{"compound": "Ni6Pr12Ge (100)", "space_group": "Im-3", "system": "without spin polarization", "method": "r²SCAN", "work function Φ [eV]": 2.92}
{"compound": "Zr2HfC2 (010)", "space_group": "C2/m", "method": "r²SCAN", "work function Φ [eV]": 2.99}